Simulation summary

Q: What does transition-state theory on HSE06-D3(BJ)//r²SCAN+rVV10 give for the reaction O-H* + SiH2Me2 → O-SiHMe2* + H2 (first ligand exchange) on α-cristobalite SiO₂(101) surface with 4.9 single silanol groups/nm² (cell area 1.63 nm²) (remark: r2SCAN+rVV10 missed its lab check on barriers)?
A: The log10 of the pseudo-first-order rate constant (s⁻¹) for reaction of a free site with the gas at 1 Torr and 100 °C is -15.1, the log10 of the pseudo-first-order rate constant (s⁻¹) for reaction of a free site with the gas at 1 Torr and 200 °C is -11.6, the log10 of the pseudo-first-order rate constant (s⁻¹) for reaction of a free site with the gas at 1 Torr and 300 °C is -9.4, the log10 of the pseudo-first-order rate constant (s⁻¹) for reaction of a free site with the gas at 1 Torr and 400 °C is -7.7, the decadic logarithm of the unimolecular rate constant (s⁻¹) for reaction of the adsorbed complex at 100 °C is -9.6 and the decadic logarithm of the unimolecular rate constant (s⁻¹) for reaction of the adsorbed complex at 200 °C is -5.1.

Task: estimate the transition-state theory on ωB97M-V//r²SCAN+rVV10 result for the reaction OH* + N2H4 → NHNH2* + H2O (surface group's replacement) on anatase TiO₂(001) surface hydroxylated with 4.7 singly coordinated (terminal) OH per nm² (1.28 nm² supercell) (remark: not checked against measurements; a barrierless path may exist; the products lie above the transition state).
Answer: log10 of the gas-surface reaction rate in s⁻¹ per free site at a reactant gas pressure of 1 Torr and 100 °C 2.8, log10 of the gas-surface reaction rate in s⁻¹ per free site at a reactant gas pressure of 1 Torr and 200 °C 2.2, log10 of the gas-surface reaction rate in s⁻¹ per free site at a reactant gas pressure of 1 Torr and 300 °C 1.9, log10 of the gas-surface reaction rate in s⁻¹ per free site at a reactant gas pressure of 1 Torr and 400 °C 1.7, log k (base 10, s⁻¹) referenced to the adsorbed state, T = 100 °C 3.1 and log k (base 10, s⁻¹) referenced to the adsorbed state, T = 200 °C 5.2

Task: estimate the transition-state theory on HSE06-D3(BJ)//r²SCAN+rVV10 result for the etch step (*Ge)2(*GeH)Ge(OH) + HCl(g) → (*Ge)(*GeH)GeCl(OH) + *GeH (HCl breaking the Ge-Ge back bond) on Ge(100)-(2×1) saturated with coadsorbed OH and H (one of each per dimer, OH in a same-side arrangement along the row) (the Ge whose 2.45 Å bond is severed, initially bonded to O (1.80 Å) and Ge (2.44, 2.45, 2.52 Å), simulation cell of 1.28 nm²) (remark: r2SCAN+rVV10 missed its lab check on barriers; a higher saddle may lie on the way; a lower path may exist; the saddle covers only a later part of the step).
Answer: log₁₀[r(1 Torr, 25 °C)/s⁻¹] for reaction from the gas phase (r per free site) -23.7, log₁₀[r(1 Torr, 250 °C)/s⁻¹] for reaction from the gas phase (r per free site) -12.3 and log₁₀[r(1 Torr, 600 °C)/s⁻¹] for reaction from the gas phase (r per free site) -6.1

Q: What does transition-state theory on RPBE//r²SCAN+rVV10 give for the etch step (*Si)(*SiH)2Si(OH) + HF(g) → (*SiH)2SiF(OH) + *SiH (HF breaking the Si-Si back bond) on H-covered Si(110) with one adatom bound to each topmost Si (cell area 1.25 nm²) (remark: r2SCAN+rVV10 missed its lab check on barriers)?
A: The log₁₀[r(1 Torr, 25 °C)/s⁻¹] for reaction from the gas phase (r per free site) is -26.6, the log₁₀[r(1 Torr, 250 °C)/s⁻¹] for reaction from the gas phase (r per free site) is -13.8, the log₁₀[r(1 Torr, 600 °C)/s⁻¹] for reaction from the gas phase (r per free site) is -6.8, the decadic logarithm of the barrier-crossing rate constant in s⁻¹ from the adsorbed state at 25 °C is -20.3 and the decadic logarithm of the barrier-crossing rate constant in s⁻¹ from the adsorbed state at 250 °C is -6.2.

Task: estimate the transition-state theory on rev-vdW-DF2//r²SCAN+rVV10 result for the reaction PH3(g) → PH2* + H* (dissociative adsorption; PH2 goes to the In atom and H to the Sb atom) at two bonded surface atoms (bare In and bare Sb) on clean (110) surface of InSb (1.80 nm² supercell) (remark: r2SCAN+rVV10 missed its lab check on barriers).
Answer: log10 of the gas-surface reaction rate in s⁻¹ per free site at a reactant gas pressure of 1 Torr and 300 °C -5.4, log10 of the gas-surface reaction rate in s⁻¹ per free site at a reactant gas pressure of 1 Torr and 400 °C -4.2, log10 of the gas-surface reaction rate in s⁻¹ per free site at a reactant gas pressure of 1 Torr and 500 °C -3.3, log k (base 10, s⁻¹) referenced to the adsorbed state, T = 300 °C 0.2, log k (base 10, s⁻¹) referenced to the adsorbed state, T = 400 °C 2.0 and log k (base 10, s⁻¹) referenced to the adsorbed state, T = 500 °C 3.3

Task: estimate the transition-state theory on r²SCAN+rVV10 result for the reaction GaCl3(g) → GaCl2* + Cl* (dissociative adsorption; GaCl2 goes to the Al atom and Cl to the N atom) at two bonded surface atoms (bare Al and bare N) on pristine AlN(112̄0) (cell area 1.07 nm²) (remark: this method missed its lab check on barriers).
Answer: log10 of the pseudo-first-order rate constant (s⁻¹) for reaction of a free site with the gas at 1 Torr and 1350 °C 3.1, log10 of the pseudo-first-order rate constant (s⁻¹) for reaction of a free site with the gas at 1 Torr and 1600 °C 3.0, decadic logarithm of the unimolecular rate constant (s⁻¹) for reaction of the adsorbed complex at 1100 °C 2.6, decadic logarithm of the unimolecular rate constant (s⁻¹) for reaction of the adsorbed complex at 1350 °C 4.3 and decadic logarithm of the unimolecular rate constant (s⁻¹) for reaction of the adsorbed complex at 1600 °C 5.6

Q: What does transition-state theory on HSE06-D3(BJ)//r²SCAN+rVV10 give for the etch step *In + *OH + HF(g) → *In-F + H2O(g) (HF turning OH into H2O; once the site has reacted with 1 HF) on clean (111) face of In₂O₃ in the bixbyite structure (cell area 1.78 nm²) (remark: not checked against measurements; the barrier may be largely the molecule's release from another site)?
A: The log₁₀[r(1 Torr, 600 °C)/s⁻¹] for reaction from the gas phase (r per free site) is 3.2, the decadic logarithm of the barrier-crossing rate constant in s⁻¹ from the adsorbed state at 25 °C is -7.7, the decadic logarithm of the barrier-crossing rate constant in s⁻¹ from the adsorbed state at 250 °C is 1.7 and the decadic logarithm of the barrier-crossing rate constant in s⁻¹ from the adsorbed state at 600 °C is 6.8.

Task: estimate the transition-state theory on RPBE//r²SCAN+rVV10 result for the etch step (*Ge)(*Si)(*SiH)GeH + HF(g) → (*Ge)(*Si)GeHF + *SiH2 (HF breaking the Ge-Si dimer bond) on Si0.5Ge0.5(100)-(2×1), with one H on each dimer atom (at the Ge that starts bonded to H at 1.54, Si at 2.40, Si at 2.46 and Ge at 2.44 Å, whose 2.46 Å bond breaks, 1.22 nm² cell) (remark: r2SCAN+rVV10 missed its lab check on barriers; one random arrangement of the alloy).
Answer: log₁₀[r(1 Torr, 25 °C)/s⁻¹] for reaction from the gas phase (r per free site) -21.0, log₁₀[r(1 Torr, 250 °C)/s⁻¹] for reaction from the gas phase (r per free site) -10.4 and log₁₀[r(1 Torr, 600 °C)/s⁻¹] for reaction from the gas phase (r per free site) -4.7

Q: What does transition-state theory on HSE06-D3(BJ)//r²SCAN+rVV10 give for the reaction N2H4(g) + CH3* → N2H3* + CH4(g) (exchange with a surface group; the molecule's H atom bonds to the surface group's C atom, and the rest of the molecule stays on the surface) at a surface Ga atom on otherwise hydrogen-covered GaN(0001) surface (θ_H = 0.75 ML, neighbouring Ga site occupied by H, cell area 1.05 nm²) (remark: not checked against measurements)?
A: The log10 of the gas-surface reaction rate in s⁻¹ per free site at a reactant gas pressure of 1 Torr and 700 °C is 4.2, the log10 of the gas-surface reaction rate in s⁻¹ per free site at a reactant gas pressure of 1 Torr and 900 °C is 3.7, the log10 of the gas-surface reaction rate in s⁻¹ per free site at a reactant gas pressure of 1 Torr and 1100 °C is 3.3, the log k (base 10, s⁻¹) referenced to the adsorbed state, T = 700 °C is 5.6, the log k (base 10, s⁻¹) referenced to the adsorbed state, T = 900 °C is 6.9 and the log k (base 10, s⁻¹) referenced to the adsorbed state, T = 1100 °C is 7.8.

Task: estimate the transition-state theory on HSE06-D3(BJ)//r²SCAN+rVV10 result for the etch step CF3I(g) → CF2 (on 1 Ga) + F (on 1 Ga) + I (on 1 P) (CF3I breaking its C-I bond) on bare GaP(110) (1.25 nm² cell) (remark: not checked against measurements).
Answer: log10 of the rate of passing over the activation barrier in s⁻¹ per available site, gas reactant at 1 Torr, 250 °C -6.1, log10 of the rate of passing over the activation barrier in s⁻¹ per available site, gas reactant at 1 Torr, 600 °C -2.7, common logarithm of the elementary-step rate constant in s⁻¹ at 25 °C, referenced to the adsorbed state -12.6, common logarithm of the elementary-step rate constant in s⁻¹ at 250 °C, referenced to the adsorbed state -1.7 and common logarithm of the elementary-step rate constant in s⁻¹ at 600 °C, referenced to the adsorbed state 4.2

Task: estimate the transition-state theory on rev-vdW-DF2//r²SCAN+rVV10 result for the ligand transfer F* + HCOOH → HCOO* + HF, which hands HCOO to a top Hf atom (originally bonded to 6 F) on HfF₄(100) (1.52 nm² supercell) (remark: r2SCAN+rVV10 missed its lab check on barriers; the products lie above the transition state).
Answer: log10 of the rate of passing over the activation barrier in s⁻¹ per available site, gas reactant at 1 Torr, 350 °C 2.1, common logarithm of the elementary-step rate constant in s⁻¹ at 150 °C, referenced to the adsorbed state -0.9, common logarithm of the elementary-step rate constant in s⁻¹ at 250 °C, referenced to the adsorbed state 1.7 and common logarithm of the elementary-step rate constant in s⁻¹ at 350 °C, referenced to the adsorbed state 3.4

Q: What does transition-state theory on r²SCAN+rVV10 give for the etch step (*C)3CH + CH3(g) → (*C)3C• + CH4(g) (CH3• taking H) on diamond(111):H at one monolayer, one H bonded to each outermost C atom (cell area 0.88 nm²) (remark: this method missed its lab check on barriers; semilocal DFT tends to lower or remove radicals' barriers)?
A: The log₁₀[r(1 Torr, 25 °C)/s⁻¹] for reaction from the gas phase (r per free site) is 0.5, the log₁₀[r(1 Torr, 250 °C)/s⁻¹] for reaction from the gas phase (r per free site) is 1.9, the log₁₀[r(1 Torr, 600 °C)/s⁻¹] for reaction from the gas phase (r per free site) is 2.9 and the decadic logarithm of the barrier-crossing rate constant in s⁻¹ from the adsorbed state at 25 °C is 7.3.